We ran r²SCANh on wurtzite CdS [P63mc] and found that its elastic constant C33 is 94.5 GPa, its elastic constant C44 is 15.2 GPa and its elastic constant C66 is 16.5 GPa. Measurements on it find a C33 of 93.7 GPa (300 K), a C44 of 15.04 GPa (wurtzite) and a C66 of 16.05 GPa (hexagonal, single crystal).